Calculated properties

r²SCAN run on tetragonal Li3NaRb4O4 (P-42m, No. 111) finished: shear modulus = 18 GPa, Young's modulus = 43 GPa
r2SCAN+rVV10 run on cubic KCsO (P2_13, No. 198) finished: shear modulus = 7 GPa, Young's modulus = 18 GPa